DFT results

| Crystal | Symmetry | Case | Theory | Computed widest gap near the Fermi level [eV] | Computed gap between filled and empty levels [eV] |
|---|---|---|---|---|---|
| Ti4Pt4GeSi3 | I-42m | neutral Pt-on-Ti antisite (site 2 of 2), 24-atom cell | hybrid DFT (HSE06) | 0.561 | 0.291 |